Calculated properties

Q: What does DFT (r2SCAN) give for Ti3Cr3Ge2Si (space group P-62m)?
A: The largest atom-resolved magnetic moment is 2.23 μ_B, the volume magnetization μ0M is 0.43 T, the absolute DOS spin polarization at EF is 26 % and the energy of the lowest non-ferromagnetic order relative to the ferromagnetic state is 83 meV per magnetic atom.